Relaxed structures from a DFT study of interstitial O near the interface of SiO2 on the polar faces of 4H-SiC (model 3)

They can include metastable forms and reference structures, such as a clean host or a free molecule. Learned potentials proposed many of the starting structures, and made any amorphous part.

A periodic cell (C91H8O63Si119), relaxed in r2SCAN:
281
Lattice="11.0972 0 0 -0.4268 11.089 0 -0.2774 0.1456 26.3739" pbc="T T T"
C 4.127 4.497 0.623
C 3.277 7.481 0.598
C 0.036 0.052 0.733
C 8.03 0.786 0.658
C 5.028 1.526 0.69
C 1.959 2.185 0.739
C 10.13 3.013 0.713
C 7.132 3.762 0.668
C 1.158 5.223 0.736
C 5.505 9.643 0.668
C 9.299 5.968 0.777
C 6.315 6.709 0.753
C 0.335 8.174 0.779
C 8.51 8.981 0.81
C 2.414 10.41 0.827
Si 3.716 2.751 1.233
Si 9.771 1.264 1.259
Si 6.737 2.026 1.301
Si 0.727 3.5 1.322
Si 8.85 4.244 1.306
Si 5.854 4.983 1.304
Si 2.867 5.739 1.272
Si 8.032 7.204 1.335
Si 5.016 7.94 1.299
Si 4.188 10.885 1.272
Si -0.102 6.458 1.355
Si 2.03 8.659 1.367
Si 10.23 9.447 1.394
Si 7.174 10.183 1.357
Si 1.624 0.545 1.606
C 9.733 1.28 3.185
C 6.732 2.024 3.189
C 3.726 2.762 3.158
C 0.751 3.502 3.216
C 8.859 4.24 3.201
C 5.866 4.984 3.19
C 2.888 5.733 3.177
C -0.093 6.464 3.239
C 8.022 7.22 3.22
C 5.016 7.944 3.192
C 7.169 10.166 3.229
C 4.173 10.891 3.188
C 2.043 8.67 3.252
C 10.181 9.43 3.271
C 1.618 0.547 3.396
Si 6.306 0.301 3.838
Si 8.445 2.514 3.825
Si 5.443 3.259 3.811
Si 2.462 4.004 3.82
Si 10.57 4.74 3.848
Si 7.584 5.479 3.829
Si 4.59 6.219 3.826
Si 6.73 8.436 3.841
Si 3.348 1.05 3.876
Si 0.315 1.797 3.893
Si 1.614 6.949 3.864
Si 9.732 7.7 3.869
Si 3.748 9.172 3.852
Si 0.772 9.891 3.934
Si 8.884 10.657 3.861
C 6.311 0.301 5.731
C 8.446 2.519 5.724
C 5.452 3.263 5.71
C 2.47 4.007 5.723
C 10.581 4.747 5.742
C 7.589 5.483 5.725
C 4.596 6.224 5.721
C 6.732 8.435 5.734
C 3.749 9.18 5.747
C 3.338 1.051 5.761
C 0.329 1.795 5.774
C 1.619 6.959 5.754
C 9.729 7.703 5.76
C 0.769 9.908 5.807
C 8.878 10.655 5.754
Si 6.735 2.029 6.342
Si 8.874 4.251 6.35
Si 5.877 4.992 6.34
Si 1.619 0.561 6.395
Si 9.722 1.293 6.375
Si 3.752 2.781 6.359
Si 0.766 3.522 6.375
Si 2.896 5.729 6.366
Si -0.086 6.473 6.381
Si 8.019 7.209 6.362
Si 5.025 7.944 6.364
Si 2.049 8.677 6.402
Si 10.153 9.423 6.405
Si 7.167 10.157 6.364
Si 4.182 10.901 6.375
C 6.736 2.029 8.224
C 3.748 2.785 8.239
C 8.884 4.259 8.232
C 5.878 4.997 8.224
C 8.029 7.215 8.246
C 1.617 0.565 8.287
C 9.729 1.291 8.251
C 0.772 3.526 8.263
C 2.894 5.737 8.254
C -0.078 6.486 8.271
C 5.024 7.944 8.251
C 2.047 8.686 8.29
C 10.158 9.43 8.295
C 7.172 10.152 8.253
C 4.177 10.902 8.255
Si 7.168 3.764 8.83
Si 11 0.069 8.924
Si 8.023 0.793 8.862
Si 5.019 1.548 8.861
Si 2.053 2.297 8.904
Si 10.159 3.014 8.87
Si 4.167 4.507 8.874
Si 1.193 5.252 8.906
Si 9.313 5.991 8.878
Si 6.324 6.724 8.861
Si 3.321 7.452 8.913
Si 0.342 8.207 8.942
Si 8.458 8.928 8.919
Si 5.461 9.668 8.879
Si 2.472 10.414 8.906
C 8.02 0.785 10.737
C 5.011 1.552 10.742
C 10.161 3.007 10.749
C 7.172 3.769 10.694
C 6.337 6.731 10.738
C -0.102 0.08 10.834
C 2.059 2.309 10.805
C 4.162 4.519 10.762
C 1.19 5.26 10.807
C 9.334 5.998 10.763
C 3.315 7.453 10.82
C 8.474 8.922 10.837
C 5.462 9.664 10.764
C 2.471 10.422 10.797
C 0.351 8.225 10.865
Si 6.736 2.036 11.283
Si 8.89 4.261 11.304
Si 5.888 5.006 11.303
Si 1.62 0.579 11.416
Si 9.685 1.31 11.433
Si 3.777 2.811 11.434
Si 0.754 3.532 11.404
Si 8.042 7.175 11.435
Si 5.042 7.932 11.384
Si 7.172 10.153 11.393
Si 4.188 10.907 11.378
Si 2.886 5.728 11.467
Si -0.071 6.493 11.469
Si 2.066 8.714 11.484
Si 10.17 9.457 11.524
C 6.732 2.015 13.096
C 8.914 4.273 13.123
C 5.872 5.016 13.121
C 1.628 0.62 13.285
C 0.727 3.541 13.284
C 5.05 7.898 13.256
C 7.16 10.129 13.273
C 4.206 10.908 13.26
C 9.639 1.326 13.371
C 3.81 2.835 13.379
C 2.876 5.717 13.428
C -0.047 6.505 13.399
C 8.051 7.133 13.359
C 2.104 8.745 13.413
C 10.189 9.49 13.501
Si 6.336 0.352 13.778
Si 3.379 1.088 13.84
Si 0.276 1.819 13.847
Si 6.759 8.365 13.847
Si 8.297 2.677 13.864
Si 5.659 3.326 13.875
Si 10.522 4.768 13.88
Si 7.553 5.289 13.879
Si 4.642 6.16 13.869
Si 3.875 9.18 13.943
Si 2.413 3.957 14.012
Si 9.735 7.707 14.026
Si 8.8 10.685 14.014
Si 1.664 7.034 14.051
Si 0.867 10.038 14.068
C 7.17 3.754 15.108
O 6.448 0.557 15.399
O 3.446 1.071 15.449
O 0.204 1.874 15.468
O 10.176 4.764 15.504
O 4.814 5.923 15.489
H 9.706 7.662 15.509
O 6.717 8.222 15.472
O 4.256 9.132 15.566
O 8.469 10.703 15.649
O 2.104 3.718 15.651
O 1.778 7.284 15.694
O 1.19 10.322 15.689
H 7.169 3.748 16.194
Si 1.128 2.689 16.515
Si 5.556 8.725 16.488
Si 7.109 11.1 16.464
Si 2.572 0.275 16.56
Si 10.495 4.848 17.082
Si 4.635 6.039 17.085
Si 1.785 6.809 17.25
O 1.869 1.531 17.349
O 6.32 9.923 17.274
O 0.46 5.974 17.41
O 7.883 1.188 17.501
O 0.114 3.463 17.514
O 3.094 5.916 17.506
O 5.182 7.518 17.503
O 3.405 10.801 17.495
O 5.363 4.824 17.851
O 9.274 5.348 18.03
O 2.131 10.301 18.129
O 1.707 7.786 18.552
Si 7.53 1.64 18.99
O 6.879 3.116 19.035
Si 5.565 4.032 19.244
Si 9.518 6.103 19.469
O 10.386 7.493 19.537
O 6.513 0.593 19.715
O 4.317 3.08 19.68
O 8.92 1.669 19.827
Si 2.341 10.431 19.767
Si 0.78 8.048 19.865
O 8.043 6.493 19.982
O 3.694 9.591 20.051
O 0.973 9.655 20.179
O 2.865 0.867 20.266
O 10.326 5.002 20.363
O 5.818 5.128 20.41
O 5.777 7.788 20.508
Si 6.655 6.455 20.8
Si 3.755 2.104 20.858
Si 4.707 8.857 21.093
Si 6.244 0.512 21.321
O 1.268 7.386 21.268
Si 8.992 1.662 21.435
O 4.976 1.44 21.685
O 5.552 10.068 21.779
O 2.884 2.958 21.903
Si 10.303 4.428 21.873
O 10.093 0.62 21.984
O 7.554 1.158 22.019
O 9.354 3.129 21.974
O 3.743 8.049 22.093
O 2.821 5.598 22.182
O 7.04 6.351 22.374
Si 2.428 7.158 22.374
O 0.652 4.114 22.503
Si 2.253 4.187 22.726
O 9.599 5.566 22.755
O 8.74 9.611 23.252
Si 8.21 5.984 23.421
Si 9.496 11.034 23.437
O 1.983 7.529 23.923
O -0.128 11.02 24.099
O 2.654 4.162 24.309
O 8.629 7.26 24.296
Si 8.044 8.73 24.417
O 9.02 0.81 24.454
O 7.743 4.897 24.49
O 6.437 8.616 24.514
O 5.252 4.098 24.613
O 7.136 2.42 24.653
O 3.946 9.091 24.685
O 5.942 11.098 24.659
O 4.082 6.387 24.77
Si 3.907 4.808 25.14
Si 3.167 7.708 25.076
Si 7.584 0.981 25.18
Si 6.739 3.861 25.193
Si 5.37 9.668 25.188
Si 0.821 0.388 25.552
O 1.364 1.961 25.692
O 8.54 9.424 25.782
O 1.745 10.543 25.774
H 4.755 1.656 25.965
H 9.886 3.183 25.988
H 0.836 5.367 26.011
H 6.054 6.852 26.032
H 9.056 6.132 26.062
H 0.061 8.332 26.055

A periodic cell (C91H8O63Si119, charge -1, net moment 1 μB), relaxed in r2SCAN:
281
Lattice="11.0972 0 0 -0.4268 11.089 0 -0.2774 0.1456 26.3739" pbc="T T T"
C 4.121 4.494 0.609
C 3.273 7.481 0.581
C 0.033 0.056 0.732
C 8.028 0.789 0.655
C 5.025 1.528 0.688
C 1.954 2.187 0.739
C 10.126 3.017 0.714
C 7.131 3.766 0.666
C 1.153 5.225 0.732
C 5.501 9.647 0.662
C 9.295 5.971 0.778
C 6.311 6.711 0.75
C 0.33 8.177 0.776
C 8.506 8.984 0.807
C 2.41 10.413 0.826
Si 3.712 2.754 1.228
Si 9.767 1.267 1.257
Si 6.735 2.03 1.296
Si 0.723 3.503 1.321
Si 8.845 4.247 1.306
Si 5.847 4.984 1.295
Si 2.865 5.741 1.258
Si 8.027 7.207 1.332
Si 5.009 7.943 1.288
Si 4.185 10.887 1.268
Si -0.107 6.461 1.353
Si 2.028 8.659 1.357
Si 10.225 9.45 1.391
Si 7.169 10.186 1.352
Si 1.62 0.547 1.604
C 9.728 1.284 3.185
C 6.726 2.028 3.186
C 3.721 2.767 3.156
C 0.745 3.506 3.216
C 8.853 4.245 3.202
C 5.859 4.987 3.185
C 2.883 5.737 3.17
C -0.098 6.468 3.237
C 8.015 7.224 3.218
C 5.009 7.948 3.187
C 2.038 8.673 3.247
C 7.163 10.17 3.226
C 4.167 10.895 3.186
C 10.175 9.434 3.269
C 1.612 0.551 3.395
Si 6.3 0.306 3.837
Si 8.438 2.518 3.825
Si 5.436 3.263 3.81
Si 2.457 4.009 3.818
Si 10.564 4.745 3.848
Si 7.576 5.483 3.827
Si 4.583 6.223 3.822
Si 6.723 8.441 3.838
Si 3.742 9.177 3.849
Si 3.342 1.055 3.875
Si 0.31 1.801 3.893
Si 1.61 6.952 3.861
Si 9.725 7.705 3.868
Si 0.766 9.894 3.933
Si 8.878 10.661 3.86
C 6.303 0.307 5.73
C 8.438 2.525 5.724
C 5.445 3.268 5.71
C 2.463 4.013 5.722
C 10.573 4.753 5.742
C 7.58 5.489 5.723
C 4.589 6.229 5.719
C 6.724 8.441 5.732
C 3.741 9.186 5.745
C 3.33 1.057 5.761
C 0.321 1.801 5.773
C 1.612 6.964 5.753
C 9.721 7.708 5.758
C 0.762 9.914 5.806
C 8.87 10.66 5.753
Si 6.726 2.035 6.345
Si 5.868 4.997 6.343
Si 1.612 0.567 6.398
Si 9.714 1.298 6.377
Si 3.744 2.787 6.362
Si 0.759 3.528 6.378
Si 8.866 4.257 6.351
Si 2.889 5.734 6.368
Si -0.094 6.479 6.382
Si 8.01 7.214 6.362
Si 5.017 7.95 6.364
Si 2.042 8.684 6.403
Si 10.145 9.429 6.406
Si 7.159 10.163 6.365
Si 4.174 10.907 6.377
C 6.726 2.036 8.226
C 3.738 2.791 8.241
C 8.875 4.266 8.231
C 5.867 5.003 8.227
C 8.018 7.221 8.244
C 1.608 0.573 8.288
C 9.719 1.298 8.251
C 0.764 3.532 8.264
C 2.887 5.743 8.257
C -0.087 6.494 8.27
C 5.015 7.952 8.25
C 2.038 8.694 8.289
C 10.148 9.438 8.294
C 7.161 10.16 8.252
C 4.167 10.91 8.256
Si 7.158 3.771 8.834
Si 10.992 0.077 8.929
Si 8.014 0.801 8.866
Si 5.008 1.556 8.871
Si 2.045 2.304 8.914
Si 10.15 3.021 8.873
Si 4.157 4.508 8.885
Si 1.184 5.26 8.909
Si 9.304 5.999 8.88
Si 6.312 6.731 8.866
Si 3.312 7.46 8.916
Si 0.333 8.216 8.943
Si 8.447 8.935 8.92
Si 5.449 9.677 8.884
Si 2.462 10.423 8.914
C 8.01 0.795 10.739
C 10.151 3.017 10.749
C 7.163 3.778 10.694
C 6.322 6.738 10.741
C -0.111 0.09 10.835
C 4.999 1.56 10.751
C 2.049 2.317 10.814
C 4.149 4.515 10.775
C 1.18 5.269 10.804
C 9.323 6.008 10.763
C 3.305 7.464 10.817
C 8.459 8.929 10.83
C 5.448 9.676 10.766
C 2.46 10.435 10.802
C 0.34 8.235 10.86
Si 6.725 2.046 11.29
Si 8.881 4.27 11.309
Si 5.877 5.011 11.31
Si 1.61 0.591 11.437
Si 9.677 1.319 11.442
Si 0.743 3.543 11.41
Si 8.028 7.184 11.439
Si 5.028 7.944 11.391
Si 7.159 10.162 11.395
Si 4.174 10.919 11.397
Si 3.763 2.803 11.473
Si 2.877 5.738 11.467
Si -0.079 6.506 11.47
Si 2.055 8.728 11.49
Si 10.154 9.465 11.521
C 6.721 2.028 13.099
C 8.905 4.284 13.124
C 5.86 5.02 13.124
C 1.609 0.631 13.299
C 0.715 3.558 13.281
C 5.034 7.914 13.26
C 7.147 10.141 13.268
C 4.195 10.921 13.273
C 9.63 1.338 13.379
C 3.793 2.815 13.446
C 2.871 5.731 13.408
C -0.054 6.522 13.393
C 8.034 7.142 13.362
C 2.088 8.765 13.41
C 10.164 9.495 13.472
Si 6.325 0.363 13.782
Si 0.269 1.836 13.867
Si 8.288 2.688 13.869
Si 5.646 3.332 13.894
Si 10.512 4.79 13.884
Si 7.541 5.297 13.883
Si 4.633 6.174 13.865
Si 6.743 8.38 13.853
Si 3.35 1.05 13.952
Si 2.401 3.984 14.011
Si 1.665 7.052 14.044
Si 9.723 7.722 14.019
Si 3.857 9.201 13.961
Si 8.79 10.69 14.008
Si 0.825 10.048 14.076
C 7.164 3.764 15.111
O 6.461 0.58 15.396
O 3.383 0.835 15.54
O 0.192 1.946 15.482
O 10.148 4.832 15.5
O 4.818 5.943 15.478
H 9.701 7.69 15.501
O 6.698 8.252 15.475
O 2.071 3.825 15.635
O 4.24 9.161 15.58
O 8.466 10.693 15.639
O 1.834 7.296 15.672
O 1.032 10.314 15.678
H 7.168 3.761 16.197
Si 1.126 2.779 16.518
Si 5.538 8.756 16.5
Si 7.116 11.113 16.463
Si 2.383 0.194 16.747
Si 10.49 4.94 17.079
Si 4.648 6.054 17.078
Si 1.83 6.844 17.238
O 1.95 1.705 17.325
O 6.314 9.95 17.277
O 0.476 6.053 17.38
O 7.926 1.206 17.476
O 0.091 3.549 17.504
O 3.108 5.899 17.488
O 5.177 7.537 17.499
O 5.42 4.859 17.821
O 3.182 10.683 17.756
O 9.289 5.473 18.031
O 1.205 10.517 18.132
O 1.811 7.839 18.515
Si 7.573 1.67 18.964
O 6.943 3.154 18.988
Si 5.631 4.071 19.219
Si 2.421 10.476 19.36
Si 9.582 6.226 19.469
O 10.491 7.581 19.514
O 4.377 3.146 19.649
O 6.548 0.634 19.677
O 8.961 1.687 19.804
Si 0.912 8.103 19.87
O 3.797 9.616 19.863
O 8.12 6.637 20.009
O 2.964 0.88 20.084
O 1.296 9.604 20.307
O 10.336 5.075 20.352
O 5.929 5.172 20.367
O 5.807 7.827 20.494
Si 3.77 2.094 20.751
Si 6.71 6.526 20.782
Si 4.692 8.919 20.98
O 1.296 7.249 21.218
Si 6.248 0.546 21.279
Si 9.015 1.683 21.411
O 4.999 1.495 21.636
O 5.544 10.107 21.733
O 2.882 2.948 21.811
Si 10.343 4.467 21.843
O 9.417 3.146 21.94
O 10.098 0.628 21.978
O 7.57 1.19 21.987
O 3.737 8.106 22.008
O 2.947 5.596 22.178
Si 2.481 7.151 22.31
O 7.073 6.383 22.367
O 0.705 4.18 22.454
Si 2.312 4.187 22.656
O 9.624 5.558 22.776
O 8.748 9.612 23.249
Si 8.23 5.994 23.413
Si 9.499 11.038 23.421
O 2.022 7.51 23.874
O -0.13 11.023 24.1
O 2.682 4.137 24.261
O 8.647 7.264 24.307
Si 8.055 8.732 24.413
O 9.025 0.802 24.453
O 7.741 4.919 24.491
O 6.449 8.622 24.522
O 5.261 4.083 24.614
O 7.165 2.431 24.655
O 3.954 9.087 24.676
O 5.941 11.108 24.66
O 4.104 6.378 24.776
Si 3.176 7.698 25.041
Si 3.908 4.795 25.113
Si 7.59 0.984 25.172
Si 6.751 3.869 25.186
Si 5.372 9.672 25.175
Si 0.818 0.393 25.546
O 1.357 1.967 25.695
O 8.547 9.428 25.783
O 1.743 10.551 25.775
H 4.752 1.66 25.963
H 9.881 3.188 25.989
H 0.827 5.367 26.007
H 6.052 6.855 26.029
H 9.049 6.135 26.063
H 0.053 8.334 26.052

A periodic cell (C91H8O63Si119, net moment 2 μB), relaxed in r2SCAN:
281
Lattice="11.0972 0 0 -0.4268 11.089 0 -0.2774 0.1456 26.3739" pbc="T T T"
C 4.117 4.492 0.588
C 3.267 7.482 0.575
C 0.033 0.048 0.738
C 8.027 0.784 0.661
C 5.024 1.522 0.686
C 1.954 2.178 0.738
C 10.124 3.008 0.717
C 7.13 3.761 0.664
C 1.149 5.216 0.73
C 6.306 6.705 0.747
C 5.503 9.642 0.665
C 9.291 5.963 0.781
C 0.327 8.169 0.778
C 8.504 8.978 0.808
C 2.411 10.408 0.83
Si 3.711 2.75 1.22
Si 2.861 5.736 1.249
Si 9.764 1.259 1.262
Si 6.733 2.024 1.295
Si 0.719 3.494 1.323
Si 8.842 4.239 1.308
Si 5.843 4.977 1.288
Si 8.022 7.2 1.331
Si 5.005 7.938 1.286
Si 4.185 10.881 1.27
Si -0.111 6.452 1.354
Si 2.023 8.652 1.361
Si 10.222 9.442 1.394
Si 7.167 10.181 1.357
Si 1.617 0.539 1.61
C 9.724 1.271 3.19
C 6.722 2.017 3.187
C 3.717 2.756 3.152
C 0.742 3.493 3.217
C 8.85 4.232 3.205
C 5.853 4.975 3.182
C 2.88 5.725 3.165
C -0.102 6.455 3.239
C 8.011 7.212 3.219
C 5.004 7.937 3.186
C 2.034 8.662 3.25
C 7.16 10.159 3.23
C 4.164 10.884 3.188
C 10.171 9.421 3.273
C 1.609 0.539 3.4
Si 6.295 0.294 3.838
Si 8.433 2.504 3.827
Si 5.431 3.251 3.808
Si 2.454 3.997 3.817
Si 10.559 4.732 3.85
Si 7.57 5.47 3.826
Si 4.578 6.211 3.82
Si 6.717 8.428 3.838
Si 3.339 1.044 3.875
Si 0.305 1.788 3.897
Si 1.606 6.939 3.86
Si 9.72 7.691 3.869
Si 3.738 9.165 3.85
Si 0.762 9.881 3.936
Si 8.873 10.648 3.863
C 6.296 0.289 5.734
C 8.432 2.506 5.727
C 5.438 3.25 5.711
C 2.458 3.994 5.723
C 10.568 4.734 5.745
C 7.573 5.47 5.724
C 4.583 6.212 5.719
C 6.717 8.423 5.734
C 3.736 9.168 5.747
C 3.325 1.04 5.763
C 0.316 1.782 5.778
C 1.607 6.945 5.754
C 9.715 7.69 5.761
C 0.756 9.896 5.809
C 8.864 10.642 5.757
Si 6.72 2.016 6.346
Si 5.862 4.978 6.343
Si 1.607 0.547 6.401
Si 9.709 1.279 6.379
Si 3.738 2.767 6.364
Si 0.754 3.508 6.38
Si 8.86 4.237 6.351
Si 2.885 5.715 6.368
Si -0.099 6.459 6.382
Si 8.004 7.195 6.362
Si 5.011 7.931 6.365
Si 2.038 8.664 6.404
Si 10.139 9.41 6.407
Si 7.152 10.144 6.367
Si 4.168 10.889 6.379
C 6.717 2.013 8.231
C 3.73 2.766 8.247
C 8.867 4.243 8.233
C 5.858 4.98 8.23
C 8.009 7.198 8.246
C 1.601 0.549 8.295
C 9.712 1.275 8.255
C 0.757 3.508 8.269
C 2.88 5.719 8.258
C -0.095 6.47 8.271
C 5.007 7.93 8.255
C 2.032 8.67 8.292
C 10.139 9.415 8.298
C 7.152 10.137 8.257
C 4.158 10.887 8.261
Si 7.152 3.747 8.836
Si 10.984 0.053 8.934
Si 8.007 0.778 8.87
Si 5 1.53 8.877
Si 2.037 2.276 8.921
Si 10.143 2.996 8.877
Si 4.149 4.482 8.888
Si 1.178 5.234 8.91
Si 9.296 5.974 8.88
Si 6.304 6.706 8.868
Si 3.304 7.433 8.919
Si 0.326 8.191 8.943
Si 8.438 8.91 8.92
Si 5.439 9.654 8.889
Si 2.454 10.396 8.92
C 8.002 0.769 10.745
C 7.154 3.751 10.698
C 6.31 6.711 10.745
C 10.975 0.063 10.842
C 4.988 1.531 10.762
C 2.038 2.285 10.827
C 10.141 2.989 10.754
C 4.139 4.484 10.78
C 1.171 5.241 10.804
C 9.31 5.98 10.763
C 3.295 7.43 10.822
C 8.445 8.902 10.831
C 5.433 9.651 10.775
C 2.448 10.402 10.813
C 0.329 8.208 10.857
Si 6.715 2.021 11.297
Si 8.871 4.245 11.317
Si 5.865 4.983 11.313
Si 0.732 3.517 11.418
Si 8.015 7.157 11.442
Si 5.015 7.918 11.396
Si 7.146 10.139 11.398
Si 4.157 10.893 11.413
Si 1.595 0.558 11.453
Si 9.668 1.297 11.456
Si 3.751 2.776 11.484
Si 2.866 5.703 11.477
Si -0.093 6.478 11.463
Si 2.044 8.69 11.493
Si 10.138 9.435 11.516
C 6.712 1.997 13.106
C 8.898 4.253 13.133
C 5.851 4.986 13.126
C 1.595 0.58 13.323
C 0.698 3.53 13.281
C 5.024 7.884 13.266
C 7.135 10.114 13.269
C 4.174 10.889 13.303
C 9.625 1.309 13.395
C 2.864 5.684 13.419
C -0.07 6.49 13.369
C 8.021 7.109 13.366
C 2.076 8.709 13.419
C 3.781 2.78 13.46
C 10.143 9.457 13.465
Si 6.313 0.335 13.791
Si 0.264 1.821 13.914
Si 8.279 2.662 13.883
Si 5.637 3.304 13.906
Si 10.507 4.768 13.898
Si 7.53 5.267 13.893
Si 4.625 6.142 13.87
Si 6.734 8.355 13.854
Si 3.324 1.03 13.96
Si 1.639 6.986 14.038
Si 9.711 7.684 14.018
Si 3.843 9.158 13.976
Si 8.776 10.665 14.015
Si 2.372 3.937 14.058
Si 0.795 9.974 14.054
C 7.155 3.738 15.12
O 6.442 0.553 15.404
O 0.248 1.928 15.499
O 10.156 4.91 15.501
O 4.854 5.941 15.476
H 9.702 7.667 15.498
O 6.694 8.254 15.476
O 3.298 0.871 15.586
O 2.013 3.728 15.648
O 4.215 9.132 15.603
O 8.449 10.657 15.644
O 1.732 7.146 15.674
O 1.003 10.13 15.693
H 7.163 3.734 16.205
Si 5.537 8.739 16.508
Si 7.106 11.092 16.469
Si 1.878 11.175 16.617
Si 1.114 2.683 16.753
Si 10.446 4.854 17.097
Si 4.712 6.035 17.08
Si 1.836 6.687 17.23
O 6.287 9.944 17.292
O 1.423 1.171 17.416
O 7.918 1.19 17.467
O -0.247 3.35 17.453
O 0.602 5.75 17.523
O 3.183 5.863 17.491
O 5.213 7.522 17.515
O 5.531 4.858 17.799
O 2.753 10.48 17.782
O 2.268 3.215 17.934
O 9.288 5.562 17.998
O 1.801 7.815 18.39
Si 7.63 1.674 18.96
O 7.102 3.199 18.986
Si 5.773 4.098 19.204
Si 9.62 6.292 19.43
O 10.509 7.663 19.423
Si 2.606 10.524 19.395
O 6.54 0.708 19.694
O 4.563 3.146 19.666
Si 0.92 8.21 19.701
O 9.018 1.589 19.786
O 1.189 9.815 19.823
O 3.861 9.616 19.905
O 3.097 0.931 20.03
O 8.189 6.717 20.031
O 6.024 5.214 20.344
O 10.4 5.175 20.332
O 5.877 7.862 20.512
Si 3.871 2.165 20.75
Si 6.785 6.56 20.794
Si 4.789 8.938 21.036
O 1.369 7.604 21.152
Si 6.29 0.601 21.305
Si 9.066 1.688 21.389
O 5.018 1.506 21.699
O 2.936 3.041 21.735
O 5.614 10.151 21.748
O 9.431 3.184 21.83
Si 10.364 4.498 21.795
O 10.138 0.654 22.007
O 7.616 1.237 21.991
O 3.816 8.147 22.05
O 2.83 5.699 22.084
Si 2.48 7.272 22.28
O 0.711 4.159 22.41
O 7.112 6.395 22.38
Si 2.313 4.251 22.593
O 9.656 5.561 22.77
O 8.734 9.63 23.252
Si 8.268 5.994 23.423
Si 9.501 11.048 23.438
O 2.018 7.587 23.846
O -0.127 10.998 24.112
O 2.711 4.183 24.186
O 8.675 7.272 24.313
Si 8.058 8.732 24.415
O 9.037 0.823 24.468
O 7.783 4.905 24.491
O 6.452 8.608 24.523
O 5.285 4.132 24.597
O 7.144 2.425 24.657
O 3.957 9.111 24.68
O 5.962 11.097 24.657
O 4.083 6.404 24.753
Si 3.166 7.727 25.033
Si 3.916 4.818 25.087
Si 7.595 0.986 25.179
Si 6.764 3.876 25.181
Si 5.385 9.669 25.18
Si 0.818 0.384 25.554
O 1.361 1.959 25.696
O 8.54 9.433 25.785
O 1.747 10.547 25.782
H 4.754 1.65 25.96
H 9.879 3.177 25.992
H 0.817 5.355 26.005
H 6.048 6.851 26.026
H 9.047 6.124 26.066
H 0.048 8.326 26.054
